When Sr3P2O8(01-15) contacted by tungsten disilicide (101), lattice match 2 is calculated with r2SCAN+rVV10 with HSE06 band edges (remark: this method failed a lab check: a barrier's change between two metals on one substrate), the Schottky barrier Φn is 3.03 eV and the Schottky barrier Φp is 4.50 eV.

We ran r2SCAN+rVV10 with HSE06 band edges on silver molybdate (110) contacted by tantalum monoboride (010) (remark: this method failed a lab check: a barrier's change between two metals on one substrate) and found that its Schottky barrier Φn is 1.32 eV and its Schottky barrier Φp is 2.17 eV.

When silver hexafluoroantimonate (100) contacted by ThGe(100) is calculated with r2SCAN+rVV10 with HSE06 band edges (remark: this method failed a lab check: a barrier's change between two metals on one substrate), the Schottky barrier Φn is 0.151 eV and the Schottky barrier Φp is 3.19 eV.

When Pm-3m YZn(100) on C2/c BiVO4(010) is calculated with r2SCAN+rVV10 with HSE06 band edges (remark: this method failed a lab check: a barrier's change between two metals on one substrate), the Schottky barrier Φn is 0.256 eV and the Schottky barrier Φp is 2.88 eV.

When Fe(110) on La2SiO5(−101) (X1 oxyorthosilicate structure) is calculated with r2SCAN+rVV10 with HSE06 band edges, the Schottky barrier Φn is 2.42 eV.

When Ge2As2Te5(0001) contacted by CoSn(10-10) is calculated with r2SCAN+rVV10 with HSE06 band edges (remark: this method failed a lab check: a barrier's change between two metals on one substrate), the Schottky barrier Φn is 0.0388 eV and the Schottky barrier Φp is 0.413 eV.

We ran r2SCAN+rVV10 with HSE06 band edges on KNdTe2(10-14) contacted by ruthenium aluminide (110), lattice match 2 (remark: this method failed a lab check: a barrier's change between two metals on one substrate; 4f levels left out) and found that its Schottky barrier Φn is 0.637 eV and its Schottky barrier Φp is 0.952 eV.

We ran r2SCAN+rVV10 with HSE06 band edges on zirconium oxysulfide (100) contacted by iridium(100) (remark: this method failed a lab check: a barrier's change between two metals on one substrate) and found that its Schottky barrier Φn is 1.20 eV and its Schottky barrier Φp is 2.28 eV.

We ran r2SCAN+rVV10 with HSE06 band edges on Cmcm NiB(010) on P21/c SrBiO3(010) (remark: this method failed a lab check: a barrier's change between two metals on one substrate) and found that its Schottky barrier Φn is -0.0430 eV and its Schottky barrier Φp is 1.13 eV.

When magnesium stannide (111) contacted by aluminum(111) is calculated with r2SCAN+rVV10 with HSE06 band edges (remark: this method failed a lab check: a barrier's change between two metals on one substrate), the Schottky barrier Φn is 0.0657 eV and the Schottky barrier Φp is -0.0246 eV.

We ran r2SCAN+rVV10 with HSE06 band edges on Fm-3m TaC(100) on I-42d CuAlTe2(001) (remark: this method failed a lab check: a barrier's change between two metals on one substrate) and found that its Schottky barrier Φn is 1.11 eV and its Schottky barrier Φp is 1.00 eV.

We ran r2SCAN+rVV10 with HSE06 band edges on Im-3m Ta(110) on C2/m Zn2V2O7(110) (remark: this method failed a lab check: a barrier's change between two metals on one substrate) and found that its Schottky barrier Φn is 0.277 eV and its Schottky barrier Φp is 3.18 eV.